First-principles data

| formula | system | method | remark | result |
|---|---|---|---|---|
| gaseous HfCl3(NC4H8) | name: trichloro(pyrrolidino)hafnium | binary-encounter-Bethe (BEB) theory on Hartree-Fock orbitals with an ωB97M-V threshold | not checked against measurements; Hartree-Fock's electronic state may differ from DFT's | peak electron-impact total ionization cross section (TICS) 23.9 Å²; electron kinetic energy at the ionisation cross-section peak (E_peak) 75 eV |
| gaseous GeH3Et | name: ethylgermane | binary-encounter-Bethe (BEB) theory on Hartree-Fock orbitals with an ωB97M-V threshold | not checked against measurements | peak electron-impact total ionization cross section (TICS) 10.1 Å²; electron kinetic energy at the ionisation cross-section peak (E_peak) 68 eV |
| gaseous PtF | name: platinum monofluoride | binary-encounter-Bethe (BEB) theory on Hartree-Fock orbitals with an ωB97M-V threshold | not checked against measurements; its ionization threshold is unsure; Hartree-Fock's electronic state may differ from DFT's | peak electron-impact total ionization cross section (TICS) 7.31 Å²; electron kinetic energy at the ionisation cross-section peak (E_peak) 88 eV |
| gaseous SiF2(OMe) | name: difluoro(methoxo)silicon | binary-encounter-Bethe (BEB) theory on Hartree-Fock orbitals with an ωB97M-V threshold | not checked against measurements | peak electron-impact total ionization cross section (TICS) 8.10 Å²; electron kinetic energy at the ionisation cross-section peak (E_peak) 98 eV |
| gaseous Ru(allyl)Br(CO)3 | name: (allyl)bromotricarbonylruthenium | binary-encounter-Bethe (BEB) theory on Hartree-Fock orbitals with an ωB97M-V threshold | not checked against measurements; Hartree-Fock's electronic state may differ from DFT's | peak electron-impact total ionization cross section (TICS) 23.0 Å²; electron kinetic energy at the ionisation cross-section peak (E_peak) 80 eV |
| gaseous CClBr3 | name: tribromochloromethane | binary-encounter-Bethe (BEB) theory on Hartree-Fock orbitals with an ωB97M-V threshold | not checked against measurements | peak electron-impact total ionization cross section (TICS) 15.9 Å²; electron kinetic energy at the ionisation cross-section peak (E_peak) 66 eV |
| gaseous HfCl4 | name: hafnium tetrachloride | binary-encounter-Bethe (BEB) theory on Hartree-Fock orbitals with an ωB97M-V threshold | not checked against measurements; Hartree-Fock's electronic state may differ from DFT's | peak electron-impact total ionization cross section (TICS) 15.4 Å²; electron kinetic energy at the ionisation cross-section peak (E_peak) 72 eV |
| gaseous BCl2I | name: dichloroiodoborane | binary-encounter-Bethe (BEB) theory on Hartree-Fock orbitals with an ωB97M-V threshold | not checked against measurements | peak electron-impact total ionization cross section (TICS) 12.5 Å²; electron kinetic energy at the ionisation cross-section peak (E_peak) 64 eV |
| gaseous SiH2Me | name: dihydrido(methyl)silicon | binary-encounter-Bethe (BEB) theory on Hartree-Fock orbitals with an ωB97M-V threshold | not checked against measurements | peak electron-impact total ionization cross section (TICS) 7.33 Å²; electron kinetic energy at the ionisation cross-section peak (E_peak) 62 eV |
| gaseous Ta(NtBu)(OH)3 | name: (tert-butylimido)trihydroxotantalum | binary-encounter-Bethe (BEB) theory on Hartree-Fock orbitals with an ωB97M-V threshold | not checked against measurements; Hartree-Fock's electronic state may differ from DFT's | peak electron-impact total ionization cross section (TICS) 21.6 Å²; electron kinetic energy at the ionisation cross-section peak (E_peak) 82 eV |
| gaseous PhPO3H2 | name: phenylphosphonic acid | binary-encounter-Bethe (BEB) theory on Hartree-Fock orbitals with an ωB97M-V threshold | not checked against measurements | peak electron-impact total ionization cross section (TICS) 18.7 Å²; electron kinetic energy at the ionisation cross-section peak (E_peak) 84 eV |
| gaseous RhCp(C2H4)2 | name: (cyclopentadienyl)bis(ethylene)rhodium | binary-encounter-Bethe (BEB) theory on Hartree-Fock orbitals with an ωB97M-V threshold | not checked against measurements; Hartree-Fock's electronic state may differ from DFT's | peak electron-impact total ionization cross section (TICS) 26.7 Å²; electron kinetic energy at the ionisation cross-section peak (E_peak) 75 eV |
| gaseous Ta(OEt) | name: ethoxotantalum | binary-encounter-Bethe (BEB) theory on Hartree-Fock orbitals with an ωB97M-V threshold | not checked against measurements; Hartree-Fock's electronic state may differ from DFT's | peak electron-impact total ionization cross section (TICS) 12.6 Å²; electron kinetic energy at the ionisation cross-section peak (E_peak) 67 eV |
| gaseous Ru(OH)3 | name: trihydroxoruthenium | binary-encounter-Bethe (BEB) theory on Hartree-Fock orbitals with an ωB97M-V threshold | not checked against measurements; Hartree-Fock's electronic state may differ from DFT's | peak electron-impact total ionization cross section (TICS) 9.86 Å²; electron kinetic energy at the ionisation cross-section peak (E_peak) 94 eV |
| gaseous AlCl | name: aluminium monochloride | binary-encounter-Bethe (BEB) theory on Hartree-Fock orbitals with an ωB97M-V threshold | not checked against measurements | peak electron-impact total ionization cross section (TICS) 6.76 Å²; electron kinetic energy at the ionisation cross-section peak (E_peak) 56 eV |
| gaseous IrO2Br | name: bromodioxoiridium | binary-encounter-Bethe (BEB) theory on Hartree-Fock orbitals with an ωB97M-V threshold | not checked against measurements; Hartree-Fock's electronic state may differ from DFT's | peak electron-impact total ionization cross section (TICS) 10.1 Å²; electron kinetic energy at the ionisation cross-section peak (E_peak) 84 eV |
| gaseous SbCl2 | name: antimony dichloride | binary-encounter-Bethe (BEB) theory on Hartree-Fock orbitals with an ωB97M-V threshold | not checked against measurements | peak electron-impact total ionization cross section (TICS) 10.6 Å²; electron kinetic energy at the ionisation cross-section peak (E_peak) 63 eV |
| gaseous TeH(SH) | name: hydrido(sulfanyl)tellurium | binary-encounter-Bethe (BEB) theory on Hartree-Fock orbitals with an ωB97M-V threshold | not checked against measurements | peak electron-impact total ionization cross section (TICS) 9.71 Å²; electron kinetic energy at the ionisation cross-section peak (E_peak) 56 eV |
| gaseous CuO | name: copper monoxide | binary-encounter-Bethe (BEB) theory on Hartree-Fock orbitals with an ωB97M-V threshold | not checked against measurements; Hartree-Fock's electronic state may differ from DFT's | peak electron-impact total ionization cross section (TICS) 4.75 Å²; electron kinetic energy at the ionisation cross-section peak (E_peak) 120 eV |
| gaseous H2CS | name: thioformaldehyde | binary-encounter-Bethe (BEB) theory on Hartree-Fock orbitals with an ωB97M-V threshold | - | peak electron-impact total ionization cross section (TICS) 6.39 Å² |
| gaseous CI | name: iodomethylidyne radical | binary-encounter-Bethe (BEB) theory on Hartree-Fock orbitals with an ωB97M-V threshold | not checked against measurements | peak electron-impact total ionization cross section (TICS) 6.96 Å²; electron kinetic energy at the ionisation cross-section peak (E_peak) 59 eV |
| gaseous MoCl2(NCMe)2 | name: bis(acetonitrile)dichloromolybdenum | binary-encounter-Bethe (BEB) theory on Hartree-Fock orbitals with an ωB97M-V threshold | not checked against measurements; Hartree-Fock's electronic state may differ from DFT's | peak electron-impact total ionization cross section (TICS) 25.0 Å²; electron kinetic energy at the ionisation cross-section peak (E_peak) 71 eV |
| gaseous Ge2 | name: digermanium | binary-encounter-Bethe (BEB) theory on Hartree-Fock orbitals with an ωB97M-V threshold | - | peak electron-impact total ionization cross section (TICS) 9.53 Å² |
| gaseous Sn(tBu)(NMe2)2 | name: (tert-butyl)bis(dimethylamido)tin | binary-encounter-Bethe (BEB) theory on Hartree-Fock orbitals with an ωB97M-V threshold | not checked against measurements | peak electron-impact total ionization cross section (TICS) 30.2 Å²; electron kinetic energy at the ionisation cross-section peak (E_peak) 73 eV |